Calculated properties

Formula, Case, Method, Remark, Result
GaAs, "N_As–V_As, in the lowest-energy configuration along its migration path", r2SCAN, a rival form or path lies close; this method missed its lab check, "relaxation volume of the defect with charge +1, electron chemical potential at the VBM -35.3 Å³; relaxation volume in charge state +1 with the Fermi level at the conduction band minimum -17.6 Å³"
CF₃(ads) on clean Ru(0001), molecularly adsorbed at 0.99 per nm², rev-vdW-DF2, the same calculation in r2SCAN+rVV10 missed its lab check, E_ad (negative values indicate attraction to the surface) -2.27 eV
the reaction WBr5* + Si* → WBr4* + SiBr* on Si-terminated tetragonal WSi2(112), -, RPBE//rev-vdW-DF2, this method puts whole depositions too far uphill; the surface itself rearranges, Δ_rE for separately adsorbed species -0.06 eV
Si₄₆N₃₂C₂₆H₂₈ model of a-SiCN:H at 21 at% H, "one NH3 molecule, at the saddle point, passing through a ring of 7 Si, 5 C and 2 N at one cell's bottleneck, centered 1.05 Å from the nearest atom of the glass before gas insertion, closest approach H to H 1.61 Å", r2SCAN+rVV10, "the glass is a bond-switching model; for the intact gas, which may also react with the glass; one of the path's saddles is unconfirmed, so the barrier may be too low; a lower path may be missing", sum of the net Bader charges of the molecule's atoms -0.05 e; bond length (maximum over the molecule's bonds) 1.018 Å; maximum host-atom displacement 1.34 Å; E_strain (glass) 1.34 eV
an O vacancy near the interface of GeO2 on Ge(001), "3.5 Å into the amorphous GeO2 from interface 2, at a site bonded to 2 Ge", HSE06, one site in one model; one charge is only metastable; this method missed its lab check, vertical trap level E_T − E_V(Ge) for charge -2 → -1 0.46 eV; reorganisation energy released in charge state -1 after vertical charge transition from -2 0.84 eV; configuration coordinate displacement ΔQ for the -1/-2 transition 9.5 amu^½ Å
rock-salt TaC, "B interstitial migration, path: the lowest for long-range travel", r2SCAN, a rival form or path lies close; not checked against measurements, "lowest principal component of the activation elastic dipole tensor, transition state minus the orientation average of the ground state (positive if the crystal expands) -4.2 eV; middle eigenvalue of ΔP = P_saddle − ⟨P_ground state⟩, with ⟨ ⟩ the average over orientations (positive for lattice expansion) -1.8 eV; max. principal value of the migration dipole tensor, transition state minus orientational average of the ground state (> 0 for expansion) 23.4 eV"
tetragonal SrTiO₃, "V_O–V_Sr, charge +1, spin 1/2, on the O site with 4 Sr and 2 Ti at a mean 2.49 Å, about C1 symmetry, nucleus: Ti with 5 O at 1.76 to 1.93 Å, 1.93 Å from the atom with the most spin", r2SCAN on HSE06 geometries, this charge is never the stable one; some of the distortion may be the host's own, nuclear quadrupole coupling constant C_Q of ⁴⁷Ti 54.7 MHz; atomic spin population (Voronoi partitioning) -0.038 electrons
gaseous SeF5, name: selenium pentafluoride, ωB97M-V//ωB97X-D3(BJ), -, F 2p weight in the hole orbital created by vertical ionization 58 %; Se 4s weight in the hole orbital created by vertical ionization 23 %; Se 4p weight in the hole orbital created by vertical ionization 16 %; rms radius of the hole orbital for vertical ionization 1.6 Å
Si(100)-(2×1):Cl with one Cl per dimer atom, "etch step (*Si)2(*SiCl)SiCl + Br2(g) → (*Si)2SiBrCl + *SiBrCl (Br2 breaking the Si-Si dimer bond), supercell cross-section 1.18 nm²", r2SCAN+rVV10, "this method missed its lab check on barriers; a ligand bridges two atoms, which the equation doesn't show; a lower path may exist", reverse activation energy 1.10 eV
clean Mo(110), "reaction [C5H13O2Si]* + Hf(NMe2)4 → NMe2* + [C5H13O2Si]Hf(NMe2)3* (Hf(NMe2)4 = tetrakis(dimethylamido)hafnium) at a full inhibitor layer of trimethoxy(propyl)silane (bound by Si(nPr)(OMe)3 → SiC5H13O2* + CH2O* + ½ H2; 2.0 per nm²), 10 Pa gas pressure, 1.54 nm² cell", transition-state theory on rev-vdW-DF2//r2SCAN+rVV10, not checked against measurements; an unconfirmed saddle; with estimated vibrations, "common logarithm of the forward reaction rate coefficient (per second, from the adsorbed state) at 250 °C -13.7"
free-standing 1T-HfS₂ monolayer with Cr at the Hf site, -, r2SCAN+rVV10 + SOC, depends on the cell's size; one charge is never the lowest in HSE06 (negative U); such values missed their lab check, (+1/0) donor level above the valence band -0.63 eV; (+1/0) donor level below the conduction band 2.19 eV; CTL (+1/0) w.r.t. vacuum -7.27 eV
a-InGaZnO (In:Ga:Zn = 5:1:6), "O atom (bonded to 4 In; 3.18 Å from the defect) at an O vacancy (charge 0; the missing O was bonded to 2 In and 2 Zn; nearest metals In at 1.4 Å, Zn at 2.2 Å, Zn at 2.6 Å, Zn at 2.6 Å and In at 2.7 Å)", r2SCAN, such values missed their lab check; a learned potential made the glass, ¹⁷O quadrupole coupling constant (C_Q) 3.89 MHz; η_Q 0.69